Computed values

[ωB97M-V//ωB97X-D3(BJ)] loss of F⁻ from gaseous CF2Br⁻ to give CFBr (remark: not checked against measurements): 0 K dissociation energy = 2.98 eV
[ωB97M-V//ωB97X-D3(BJ)] gas-phase dissociation InMe(OtBu)⁺ → In(OtBu)⁺ + CH3 (remark: not checked against measurements): 0 K dissociation energy = 2.53 eV
[ωB97M-V//ωB97X-D3(BJ)] gas-phase fragmentation of the SnCl3I⁻ anion to SnCl2I⁻ and atomic chlorine (remark: not checked against measurements): 0 K dissociation energy = 2.09 eV
[ωB97M-V//ωB97X-D3(BJ)] gas-phase dissociation Zr(MeCp)(OMe)⁻ → Zr(MeCp)⁻ + OCH3 (remark: not checked against measurements; a ground state's spin is unsure; spin-contaminated): 0 K dissociation energy = 4.95 eV
[ωB97M-V//ωB97X-D3(BJ)] gas-phase dissociation GeCl(OMe)⁺ → Ge(OMe)⁺ + Cl (remark: not checked against measurements): 0 K dissociation energy = 1.04 eV
[ωB97M-V//ωB97X-D3(BJ)] the gas-phase dissociation MoCl4(OMe)⁻ → MoCl3(OMe) + Cl⁻ (remark: not checked against measurements): 0 K dissociation energy = 2.46 eV
[ωB97M-V//ωB97X-D3(BJ)] reaction Ru(CO)3(N2)⁺(g) → Ru(CO)2(N2)(g) + CO⁺(g) (remark: not checked against measurements; unsure, as CCSD(T) disagrees): 0 K dissociation energy = 8.77 eV
[ωB97M-V//ωB97X-D3(BJ)] gas-phase dissociation InMeCl⁻ → InMe + Cl⁻ (remark: not checked against measurements): 0 K dissociation energy = 1.30 eV
[ωB97M-V//ωB97X-D3(BJ)] the gas-phase dissociation AlCl3(PH3)⁺ (in loosely held pieces) → AlCl3⁺ + PH3 (remark: not checked against measurements; DFT may falsely share the charge between the ion's pieces): 0 K dissociation energy = 2.20 eV
[ωB97M-V//ωB97X-D3(BJ)] gas-phase dissociation Pt(acac)2⁺ → Pt(acac) + acac⁺ (rearranged), acac: acetylacetonato (remark: not checked against measurements): 0 K dissociation energy = 5.55 eV
[ωB97M-V//ωB97X-D3(BJ)] gas-phase dissociation MeCN⁺ → CN + CH3⁺, parent molecule: acetonitrile (remark: not checked against measurements): 0 K dissociation energy = 3.41 eV
[ωB97M-V//ωB97X-D3(BJ)] the gas-phase dissociation Si(nBu)Cl2⁻ → SiCl2⁻ + nBu (remark: not checked against measurements): 0 K dissociation energy = 3.04 eV